First-principles data

HfVPd6 (space group P63/mmc) / r2SCAN+SOC / mL(V) with spins along the c direction: 0.006 μ_B / V orbital moment for magnetization along the a axis: -0.002 μ_B
BiPtSr2N (space group P4/mmm, #123) / r2SCAN+rVV10 / visible light transmittance of a 10 nm film: 38 %
copper(I) chloride (110)/silicon (110), lattice match 2 / r2SCAN+rVV10 / dipole at the interface: 0.39 eV
RuMnLaAs2 (space group I-4m2, #119) / r2SCAN+SOC / μ_orb of Mn (spins ∥ b): 0.027 μ_B / μ_orb of Mn (spins ∥ [1 0 0.06]): 0.031 μ_B / μ_orb of Ru (spins ∥ [1 0 0.06]): -0.002 μ_B / μ_orb of As (spins ∥ [1 0 0.06]): 0.003 μ_B
AlGeP (space group P3m1, #156), missing phosphorus atom, 1c site (2/3, 1/3, 0.41) / HSE06 / (+/0) level relative to the valence band maximum: 0.53 eV / (+/0) level's depth below the conduction band minimum: 0.76 eV / (0/-) level relative to the valence band maximum: 0.60 eV / (0/-) level's depth below the conduction band minimum: 0.69 eV
NaLi3Ge2 (space group Pnma) / r2SCAN / visible light transmittance of a 10 nm film: 59 %
Ca2MnSb2 (space group Cmc21) / r2SCAN+SOC / mL(Mn) with spins along the c direction: 0.032 μ_B / μ_orb of Mn (spins ∥ [−0.11 1 0]): 0.030 μ_B
Pt3Ni6LaCa2 (space group R-3m, #166) / r2SCAN+SOC / magnetocrystalline anisotropy coefficient: 1.47 MJ/m³ / magnetic anisotropy energy (MAE): 0.30 meV per magnetic atom
Rh4RuCr (space group C2/m, #12) / r2SCAN+SOC / Cr orbital moment for magnetization along [301]: 0.010 μ_B / Ru orbital moment for magnetization along [301]: 0.020 μ_B / mL(Cr) with spins along the c direction: 0.009 μ_B / mL(Ru) with spins along the c direction: 0.017 μ_B
HfBa3F10 (space group Cmcm, #63), hafnium-site aluminum, growth conditions giving the lowest defect formation energy / r2SCAN with HSE06 band edges (remark: further charges may be stable) / E_form at the VBM (q = 0): 0.60 eV / E_form at the VBM (q = -1): 4.00 eV
Nb4B3C2 (space group Cmcm) / r2SCAN / smallest eigenvalue of the unscreened plasma frequency tensor: 2.09 eV
Mg4TiN4 (space group P-1), Nb on Ti's site, in the growth that favours it most / r2SCAN with HSE06 band edges (remark: further charges may be stable) / E_form at the VBM (q = +1): -2.00 eV / E_form at the VBM (q = 0): 0.74 eV
InPtLa2 (space group Cmcm, #63) / r2SCAN / EFG tensor eigenvalue Vzz for Pt: -42.8 ×10²¹ V/m² / η of the EFG at Pt: 0.11
Rh2Cs3O4 (space group Cmcm, #63) / r2SCAN shifted to the HSE06 gap / 589 nm absorption coefficient due to k-conserving transitions: 28 per μm
ordered Ba0.75Sr0.25O (space group Cmmm, #65), barium-site lanthanum, Wyckoff 4f, x = 0.25, y = 0.25, z = 0.5, most favourable chemical potentials for this defect / r2SCAN with HSE06 band edges (remark: further charges may be stable) / E_form at the VBM (q = +1): -3.40 eV / E_form at the VBM (q = 0): -0.01 eV
OsRbHBr6 (space group P1, #1) / r2SCAN+rVV10 / absolute value of eQV_zz/h at the osmium nucleus: 548 MHz / frequency of the uppermost Os NQR line: 295 MHz